{"formula": "gas-phase dissociative electron attachment e⁻ + AlMe2(acac) → AlMe(acac) + CH3⁻", "case": "acac: acetylacetonato", "xc": "PBE0-D3(BJ)//ωB97X-D3(BJ)", "remark": "not checked against measurements", "reaction threshold energy from thermochemistry at 0 K [eV]": 3.68}
{"formula": "the gas-phase dissociative ionization e⁻ + YOF → YF + O⁺ + 2 e⁻", "xc": "ωB97M-V//ωB97X-D3(BJ)", "remark": "not checked against measurements", "reaction threshold energy from thermochemistry at 0 K [eV]": 19.84}
{"formula": "gas-phase dissociative ionization e⁻ + Ni(CO)3(PMe3) → Ni(CO)2(PMe3) + CO⁺ + 2 e⁻", "xc": "ωB97M-V//ωB97X-D3(BJ)", "remark": "not checked against measurements", "reaction threshold energy from thermochemistry at 0 K [eV]": 15.33}
{"formula": "the gas-phase ion-pair formation e⁻ + SF5Cl → SF5⁺ + Cl⁻ + e⁻", "xc": "CCSD(T)//ωB97X-D3(BJ)", "remark": "not checked against measurements", "reaction threshold energy from thermochemistry at 0 K [eV]": 8.55}
{"formula": "gas-phase ion-pair formation e⁻ + SiMe3(dmae) → SiMe2(dmae)⁺ + CH3⁻ + e⁻", "case": "dmae: 2-dimethylaminoethoxo", "xc": "r²SCAN-D4//ωB97X-D3(BJ)", "remark": "not checked against measurements", "reaction threshold energy from thermochemistry at 0 K [eV]": 7.69}
{"formula": "the gas-phase dissociative ionization e⁻ + PH2(OtBu) → PH(OtBu) + H⁺ + 2 e⁻", "xc": "ωB97M-V//ωB97X-D3(BJ)", "remark": "not checked against measurements", "reaction threshold energy from thermochemistry at 0 K [eV]": 16.70}
{"formula": "gas-phase dissociative ionization e⁻ + BMe3(PH3) → BMe2(PH3)⁺ + CH3 + 2 e⁻", "xc": "r²SCAN-D4//ωB97X-D3(BJ)", "remark": "not checked against measurements", "reaction threshold energy from thermochemistry at 0 K [eV]": 8.86}
{"formula": "process SiHFClI(g) + e⁻ → SiHFCl(g) + I⁺(g) + 2e⁻", "xc": "CCSD(T)//ωB97X-D3(BJ)", "remark": "not checked against measurements", "reaction threshold energy from thermochemistry at 0 K [eV]": 13.48}
{"formula": "gas-phase dissociative electron attachment e⁻ + V(vinyl)Cl3 → V(vinyl)Cl2 + Cl⁻", "xc": "CCSD(T)//ωB97X-D3(BJ)", "remark": "not checked against measurements; some of this molecule's thresholds have a large triples correction", "reaction threshold energy from thermochemistry at 0 K [eV]": -0.15}
{"formula": "IrHF2⁻ formation by electron attachment to gas-phase IrH2F2 with loss of a neutral hydrogen atom", "xc": "PBE0-D3(BJ)//ωB97X-D3(BJ)", "remark": "not checked against measurements", "reaction threshold energy from thermochemistry at 0 K [eV]": 0.19}
{"formula": "Cl-atom loss on electron ionization of gaseous MoCl3I (products: MoCl2I⁺ + Cl + 2 e⁻)", "xc": "r²SCAN-D4//ωB97X-D3(BJ)", "remark": "not checked against measurements", "reaction threshold energy from thermochemistry at 0 K [eV]": 12.18}
{"formula": "the gas-phase dissociative electron attachment e⁻ + Zn(CH2Ph)Cl → ZnCl + CH2Ph⁻", "xc": "ωB97M-V//ωB97X-D3(BJ)", "remark": "not checked against measurements", "reaction threshold energy from thermochemistry at 0 K [eV]": 1.77}
{"formula": "dissociative electron capture by gaseous WI6 to give WI5 + I⁻", "xc": "r²SCAN-D4//ωB97X-D3(BJ)", "remark": "not checked against measurements; the neutral has a lower form", "reaction threshold energy from thermochemistry at 0 K [eV]": -2.06}
{"formula": "electron-induced dipolar dissociation of gaseous MoCl2(CO) into Cl⁻ and MoCl(CO)⁺", "xc": "r²SCAN-D4//ωB97X-D3(BJ)", "remark": "not checked against measurements; a ground state's spin is unsure", "reaction threshold energy from thermochemistry at 0 K [eV]": 8.19}
{"formula": "the gas-phase ion-pair formation e⁻ + MoOF4 → MoOF3⁺ + F⁻ + e⁻", "xc": "PBE0-D3(BJ)//ωB97X-D3(BJ)", "remark": "not checked against measurements", "reaction threshold energy from thermochemistry at 0 K [eV]": 10.19}
{"formula": "gas-phase dissociative ionization e⁻ + BCl3(SMe2) → BCl2(SMe2) + Cl⁺ + 2 e⁻", "xc": "CCSD(T)//ωB97X-D3(BJ)", "remark": "not checked against measurements", "reaction threshold energy from thermochemistry at 0 K [eV]": 17.66}
{"formula": "the gas-phase dissociative electron attachment e⁻ + FeH(CO) → Fe(CO) + H⁻", "xc": "ωB97M-V//ωB97X-D3(BJ)", "remark": "not checked against measurements; a ground state's spin is unsure", "reaction threshold energy from thermochemistry at 0 K [eV]": 2.51}
{"formula": "e + Ti(CF3)Cl3 → CF3 + TiCl3+ + 2e (dissociative ionization, gas phase)", "xc": "B2GP-PLYP-D3(BJ)//ωB97X-D3(BJ)", "remark": "not checked against measurements", "reaction threshold energy from thermochemistry at 0 K [eV]": 10.85}
{"formula": "gas-phase dissociative ionization e⁻ + SiH2(OMe) → SiH(OMe)⁺ + H + 2 e⁻", "xc": "PBE0-D3(BJ)//ωB97X-D3(BJ)", "remark": "not checked against measurements", "reaction threshold energy from thermochemistry at 0 K [eV]": 10.68}
{"formula": "gas-phase dissociative ionization e⁻ + ZnEt2(NMe3) → ZnEt2⁺ + NMe3 + 2 e⁻", "xc": "B2GP-PLYP-D3(BJ)//ωB97X-D3(BJ)", "remark": "not checked against measurements", "reaction threshold energy from thermochemistry at 0 K [eV]": 8.55}
{"formula": "the gas-phase dissociative electron attachment e⁻ + H2S2 → SH⁻ + SH", "case": "parent molecule: disulfane", "xc": "ωB97M-V//ωB97X-D3(BJ)", "remark": "not checked against measurements", "reaction threshold energy from thermochemistry at 0 K [eV]": 0.45}
{"formula": "gas-phase ion-pair formation e⁻ + GaMe2(OtBu) → GaMe2⁺ + OtBu⁻ + e⁻", "xc": "ωB97M-V//ωB97X-D3(BJ)", "remark": "not checked against measurements", "reaction threshold energy from thermochemistry at 0 K [eV]": 8.22}
{"formula": "gas-phase dissociative ionization e⁻ + Hthd → thd + H⁺ + 2 e⁻", "case": "parent molecule: 2,2,6,6-tetramethyl-3,5-heptanedione (enol), thd: the neutral radical of the 2,2,6,6-tetramethyl-3,5-heptanedionato ligand", "xc": "PBE0-D3(BJ)//ωB97X-D3(BJ)", "reaction threshold energy from thermochemistry at 0 K [eV]": 17.74}
{"formula": "gas-phase dissociative electron attachment e⁻ + CF3OCF=CF2 → CF2CFO⁻ + CF3", "case": "parent molecule: perfluoro(methyl vinyl ether)", "xc": "ωB97M-V//ωB97X-D3(BJ)", "remark": "not checked against measurements", "reaction threshold energy from thermochemistry at 0 K [eV]": 0.38}
{"formula": "gas-phase dissociative electron attachment e⁻ + CNMe → NMe + C⁻", "case": "parent molecule: methyl isocyanide", "xc": "ωB97M-V//ωB97X-D3(BJ)", "remark": "not checked against measurements", "reaction threshold energy from thermochemistry at 0 K [eV]": 7.47}
{"formula": "NH2⁺ + In(NH2) + 2e⁻ fragmentation channel of gas-phase In(NH2)2 under electron impact", "xc": "ωB97M-V//ωB97X-D3(BJ)", "remark": "not checked against measurements", "reaction threshold energy from thermochemistry at 0 K [eV]": 12.31}
{"formula": "gas-phase dissociative ionization e⁻ + InMe(OH) → InMe + OH⁺ + 2 e⁻", "xc": "CCSD(T)//ωB97X-D3(BJ)", "remark": "not checked against measurements", "reaction threshold energy from thermochemistry at 0 K [eV]": 15.35}
{"formula": "the gas-phase dissociative ionization e⁻ + SnMe2(CF3) → SnMe(CF3) + CH3⁺ + 2 e⁻", "xc": "r²SCAN-D4//ωB97X-D3(BJ)", "remark": "not checked against measurements", "reaction threshold energy from thermochemistry at 0 K [eV]": 11.72}
{"formula": "the gas-phase dissociative ionization e⁻ + RhOF2 → RhF2 + O⁺ + 2 e⁻", "xc": "CCSD(T)//ωB97X-D3(BJ)", "remark": "not checked against measurements; a large triples correction", "reaction threshold energy from thermochemistry at 0 K [eV]": 16.77}
{"formula": "gas-phase ion-pair formation e⁻ + AlH(NEtMe) → AlH⁻ + NEtMe⁺ (rearranged) + e⁻", "xc": "B2GP-PLYP-D3(BJ)//ωB97X-D3(BJ)", "remark": "not checked against measurements", "reaction threshold energy from thermochemistry at 0 K [eV]": 7.56}
{"formula": "gas-phase dissociative ionization e⁻ + SiF4(PMe3) → SiF4 + PMe3⁺ + 2 e⁻", "xc": "PBE0-D3(BJ)//ωB97X-D3(BJ)", "remark": "not checked against measurements", "reaction threshold energy from thermochemistry at 0 K [eV]": 7.89}
{"formula": "loss of neutral ZnCl on electron ionization of gaseous ZnCl(O2CH) to leave a rearranged O2CH⁺ cation and 2 free electrons", "xc": "B2GP-PLYP-D3(BJ)//ωB97X-D3(BJ)", "remark": "not checked against measurements", "reaction threshold energy from thermochemistry at 0 K [eV]": 11.88}